Within HSE06, BiPtTe5Br3 (space group Cc) is found to have a theoretical electronic band gap of 1.36 eV.
rhombohedral Sb2Te3 (space group R-3m, #166) was studied in r2SCAN+D4, where its theoretical electronic band gap equals 0.44 eV. Experimentally, it has a band gap of 0.3 eV (rhombohedral).
Within r2SCAN+U, Ni2(PO4)F (space group C2/m, #12) is found to have a theoretical electronic band gap of 3.48 eV.
Ba3BiCl3 (space group Pm-3m, #221) was studied in HSE06, where its theoretical electronic band gap equals 1.55 eV.
Within r2SCAN, YNbC2 (space group P63/mmc) is found to have a theoretical electronic band gap of 0.00 eV.
Within HSE06, CsN5 (space group Cm) is found to have a theoretical electronic band gap of 7.61 eV.
Within PBE, Y3FeCd3Sb2 (space group P-62m, #189) is found to have a theoretical electronic band gap of 0.00 eV.
Cs2Se (space group P4/mmm) was studied in HSE06, where its theoretical electronic band gap equals 1.70 eV.